{"formula": "TiAuAl2", "sg": "P4/mmm", "case": "neutral Au vacancy, 32-atom cell, from the pure elements", "xc": "SevenNet-l3i5 (machine-learned potential)", "formation energy [eV]": 1.76}
{"formula": "hexagonal Cr4AuGaC2", "sg": "No. 187", "case": "neutral vacant chromium site (site 2 of 2), 32-site supercell, all Δμ = 0 relative to the elemental phases", "xc": "SevenNet-l3i5 (machine-learned potential)", "formation energy [eV]": 0.98}
{"formula": "trigonal TiSi2C3", "sg": "No. 156", "case": "neutral hydrogen at an interstitial site, 54-site supercell, all Δμ = 0 relative to the elemental phases", "xc": "MACE-MPA-0 (machine-learned potential)", "formation energy [eV]": -0.09}
{"formula": "tetragonal BaMg2AuZn", "sg": "No. 107", "case": "neutral barium-on-magnesium antisite defect, 25-site supercell, all Δμ = 0 relative to the elemental phases", "xc": "MACE-MPA-0 (machine-learned potential)", "formation energy [eV]": 0.89}
{"formula": "orthorhombic Mg3GaSn4", "sg": "No. 47", "case": "neutral hydrogen at an interstitial site, 32-site supercell, all Δμ = 0 relative to the elemental phases", "xc": "SCAN+rVV10", "remark": "doubtful: it includes the strain energy of another functional's geometry", "formation energy [eV]": 0.64}
{"formula": "orthorhombic Cu14ZnGe", "sg": "No. 38", "case": "neutral vacant copper site (site 4 of 7), 48-site supercell, all Δμ = 0 relative to the elemental phases", "xc": "DFT-r2SCAN", "formation energy [eV]": 1.01}
{"formula": "monoclinic Sc2In3GaN6", "sg": "No. 12", "case": "neutral indium-on-scandium antisite defect, 36-site supercell, all Δμ = 0 relative to the elemental phases", "xc": "rMS-RPBEl", "remark": "doubtful: it includes the strain energy of another functional's geometry", "formation energy [eV]": 4.38}
{"formula": "monoclinic ordered PtS0.25SeTe0.75", "sg": "No. 6", "case": "neutral vacant platinum site (site 4 of 4), 24-site supercell, all Δμ = 0 relative to the elemental phases", "xc": "rVV10", "formation energy [eV]": 2.29}
{"formula": "monoclinic K3LiIrO4", "sg": "No. 15", "case": "neutral vacant potassium site (4-fold site), 36-site supercell, all Δμ = 0 relative to the elemental phases", "xc": "DFT-r2SCAN", "formation energy [eV]": 2.61}
{"formula": "La3FeAl3Si2", "sg": "P31m", "case": "neutral Al vacancy, 27-atom cell, from the pure elements", "xc": "DFT-r2SCAN", "remark": "doubtful: the cells may be in different spin or electronic states, so their differences needn't come from the stated change", "formation energy [eV]": 0.67}
{"formula": "monoclinic ScTl2BiS4", "sg": "No. 10", "case": "neutral vacant thallium site (site 1 of 2), 32-site supercell, all Δμ = 0 relative to the elemental phases", "xc": "GAM", "remark": "doubtful: it includes the strain energy of another functional's geometry", "formation energy [eV]": 0.85}
{"formula": "trigonal HfZr2TaN4", "sg": "No. 156", "case": "neutral vacant nitrogen site (next to 3 Hf and 3 Zr), 32-site supercell, all Δμ = 0 relative to the elemental phases", "xc": "PET-OMat-S (machine-learned potential)", "formation energy [eV]": 3.50}
{"formula": "orthorhombic NiAl3", "sg": "No. 47", "case": "neutral vacant aluminum site (next to 10 Al and 2 Ni), Ni-rich limit, 32-atom supercell", "xc": "DFT-r2SCAN", "remark": "doubtful", "formation energy [eV]": -0.03}
{"formula": "tetragonal Zr2Rh2In", "sg": "No. 127", "case": "neutral indium-on-rhodium antisite defect, 30-site supercell, all Δμ = 0 relative to the elemental phases", "xc": "BEEF-vdW", "remark": "doubtful: it includes the strain energy of another functional's geometry", "formation energy [eV]": 1.75}
{"formula": "monoclinic Ba2Pd6BSb", "sg": "No. 12", "case": "neutral boron-on-palladium antisite defect, 30-site supercell, all Δμ = 0 relative to the elemental phases", "xc": "DFT-HSE06", "remark": "doubtful: it includes the strain energy of another functional's geometry", "formation energy [eV]": 2.09}
{"formula": "tetragonal Mo5CuAl2", "sg": "No. 115", "case": "neutral aluminum-on-molybdenum antisite defect (next to 4 Al, 2 Cu and 8 Mo), 32-site supercell, all Δμ = 0 relative to the elemental phases", "xc": "DFT-PBEsol", "formation energy [eV]": -0.71}
{"formula": "trigonal LaCoZn", "sg": "No. 157", "case": "neutral argon at an interstitial site, 27-site supercell, all Δμ = 0 relative to the elemental phases", "xc": "DFT-r2SCAN", "formation energy [eV]": 2.72}
{"formula": "cubic BaOs4Sb12", "sg": "No. 204", "case": "neutral antimony-on-osmium antisite defect, 34-site supercell, all Δμ = 0 relative to the elemental phases", "xc": "BEEF-vdW", "remark": "doubtful: it includes the strain energy of another functional's geometry", "formation energy [eV]": 1.33}
{"formula": "monoclinic LaY2Cu2Al7", "sg": "No. 12", "case": "neutral vacant aluminum site (7-fold site), 36-site supercell, all Δμ = 0 relative to the elemental phases", "xc": "DFT-HSE06", "remark": "doubtful: it includes the strain energy of another functional's geometry", "formation energy [eV]": 2.25}
{"formula": "B3Si", "sg": "Imma", "case": "neutral Si vacancy (site 2 of 2), 32-atom cell, B-rich", "xc": "DFT-r2SCAN", "formation energy [eV]": 2.89}
{"formula": "tetragonal PtAuAl4", "sg": "No. 123", "case": "neutral vacant gold site, 24-site supercell, all Δμ = 0 relative to the elemental phases", "xc": "AM05", "remark": "doubtful: it includes the strain energy of another functional's geometry", "formation energy [eV]": 2.80}
{"formula": "SrCuGaSi2", "sg": "I-4m2", "case": "neutral C interstitial, 25-atom cell, from the pure elements", "xc": "r²SCAN+D4", "formation energy [eV]": 2.09}
{"formula": "rhombohedral IrO3", "sg": "No. 167", "case": "neutral oxygen interstitial, O-rich limit, 32-atom supercell", "xc": "DFT-r2SCAN", "formation energy [eV]": 2.56}
{"formula": "trigonal ordered Mg0.125Hg0.25Zn0.625S", "sg": "No. 156", "case": "neutral vacant sulfur site (site 8 of 8), 48-site supercell, all Δμ = 0 relative to the elemental phases", "xc": "PET-MAD-S 1.6+D3(BJ) (machine-learned potential)", "formation energy [eV]": 4.34}
{"formula": "tetragonal SrRu2BGe2", "sg": "No. 123", "case": "neutral carbon at an interstitial site, 24-site supercell, all Δμ = 0 relative to the elemental phases", "xc": "DFT-r2SCAN", "formation energy [eV]": 1.69}
{"formula": "tetragonal Ba2SrAg2", "sg": "No. 127", "case": "neutral barium-on-strontium antisite defect, 30-site supercell, all Δμ = 0 relative to the elemental phases", "xc": "DFT-HSE06", "remark": "doubtful: it includes the strain energy of another functional's geometry", "formation energy [eV]": 0.11}
{"formula": "LaAg3Sb2", "sg": "P-3m1", "case": "neutral Sb-on-Ag antisite (6-fold site), 36-atom cell, from the pure elements", "xc": "AM05", "remark": "doubtful: it includes the strain energy of another functional's geometry", "formation energy [eV]": 1.13}
{"formula": "orthorhombic perovskite KNbO3", "case": "neutral carbon at an interstitial site, 30-site supercell, all Δμ = 0 relative to the elemental phases", "xc": "r²SCAN+D3(BJ)", "formation energy [eV]": 5.00}
{"formula": "triclinic Au5Ag2", "sg": "No. 2", "case": "neutral vacant silver site, Ag-rich limit, 28-atom supercell", "xc": "DFT-PBEsol", "formation energy [eV]": 0.92}
{"formula": "Nb4WCr3N4", "sg": "Amm2", "case": "neutral Cr vacancy (14-fold site), 24-atom cell, from the pure elements", "xc": "DFT-r2SCAN", "formation energy [eV]": 2.98}
{"formula": "rhombohedral Ti3TaC2N2", "sg": "No. 166", "case": "neutral hydrogen at an interstitial site, 32-site supercell, all Δμ = 0 relative to the elemental phases", "xc": "r²SCAN+SOC", "formation energy [eV]": 1.76}
{"formula": "Pd2Au3AgIn3", "sg": "P-62m", "case": "neutral Au vacancy, 27-atom cell, from the pure elements", "xc": "r²SCAN+rVV10", "formation energy [eV]": 0.41}